- Br overlayer of adatoms on Si-terminated TaSi<sub>2</sub>(10-12), simulation cell of 1.53 nm² in the surface plane: RPBE//rev-vdW-DF2 (remark: not checked against measurements; the surface itself rearranges) mean energy of formation per adsorbate from Br<sub>2</sub>(g) at 7.9 per nm² -1.21 eV, mean energy of formation per adsorbate from Br<sub>2</sub>(g) at 9.2 per nm² -1.02 eV